Calculated properties

Formula; Symmetry; System; Theory; Mean density of states in a window of roughly ±0.2 eV centred on E_F [states/eV per atom]; Spin polarization P close to the Fermi level [%]; Largest local spin magnetic moment μ_spin [Bohr magnetons]
CoPdB; Fmmm, #69; using the CoNiB cell parameters; PBE; 0.604; -12.84; 0.444
VZr₂S₃Se₃; P3m1, #156; -; PBE+D3(BJ); 0.256; 59.35; 1.151